Computed values

Formula  Symmetry  Case  measured  Functional  Result
3R-InCuO2  -  Li incorporated on the In sublattice (Li_{In}), 1-in-7 replacement  -  r²SCAN  lattice parameter a 3.265 Å; unit-cell parameter c 17.43 Å; average bond length at the dopant site (6 nearest neighbors) 2.205 Å; relative change in volume per atom -2.516 %
SnCaO3  P21/c  -  SnCaO3 (orthorhombic perovskite, Pnma): band gap 4.4 eV  HSE06  calculated largest energy gap near the Fermi level 4.309 eV; calculated energy of the lowest unoccupied state relative to the highest occupied state 4.309 eV
Al3Cu2Ag3  P3m1  -  -  r²SCAN  lattice parameter a 2.844 Å; unit-cell parameter c 17.46 Å; ρ 7.221 g/cm3; mean nearest-neighbour distance 2.676 Å; minimum atomic pair distance r_min 2.510 Å
Y2TeS  P63/mmc  (11-20) surface plane, t_film = 4.0 Å  -  r2SCAN+SOC  E_vac − EF 3.54 eV
La2Sb  Pnma  -  -  r2SCAN+SOC  DOS within ~0.4 eV of EF 1.031 states/eV per atom
KTe  P63/mmc  (11-20) surface plane, t_film = 13.9 Å  -  HSE12  calculated direct band gap 1.791 eV
SnPd2Pt2  C2/m  (100) surface plane, t_film = 9.4 Å  -  r2SCAN+SOC  calculated band gap 0.00 eV
SnTiSe4  C2/m  -  -  rVV10  lattice parameter a 24.67 Å; b-axis length 3.740 Å; unit-cell parameter c 6.753 Å; ρ 5.341 g/cm3; mean nearest-neighbour distance 2.635 Å; angle between the a and c axes of the conventional cell 105.6 deg
InPt2Ba  R-3m  (11-20) surface plane, t_film = 6.9 Å  -  r²SCAN  mean nearest-neighbour distance 2.797 Å; film thickness t from the outermost nuclear positions 4.852 Å; minimum atomic pair distance r_min 2.641 Å
Ir2ZnSe4  I41/amd  P incorporated on the Se sublattice (P_{Se}), 1-in-16 replacement  -  r²SCAN  substitution energy E_sub 0.50 eV
hexagonal GaYO3  P63cm  Sn incorporated on the Ga sublattice (Sn_{Ga}), 1-in-6 replacement  -  PBEsol  calculated largest energy gap near the Fermi level 2.308 eV; calculated energy of the lowest unoccupied state relative to the highest occupied state 0.000 eV
VInCaF6  P312  -  -  MS-PBEl  calculated energy of the lowest unoccupied state relative to the highest occupied state 0.000 eV